{"compound": "moly disulfide", "system": "2D sheet, +1.6% in-plane uniaxial strain perpendicular to the shortest lattice vector", "method": "non-SCC DFTB+LJ (tight binding)", "calculated smallest valence-to-conduction band gap at the same k-point [eV]": 1.565}